We ran HSE06 hybrid DFT on a slab cut parallel to the (100) plane of Mn2Hg5 (about 10 Å thick, with gold in place of the outermost mercury) and found that its work function φ is 4.40 eV.
We ran r2SCAN meta-GGA on the (100) facet of tetragonal Nb2Co2In (space group P4/mbm, no. 127) (3.5 Å slab) and found that its net magnetization is 0.69 μ_B/atom.
We ran HSE06 hybrid DFT on NiAs-type magnesium selenide and found that its volume per atom is 20.5 Å³/atom.
We ran rev-vdW-DF2 on the (110) facet of cubic TaTcIrAl (space group F-43m, no. 216) (13.1 Å slab) and found that its work function φ is 4.93 eV.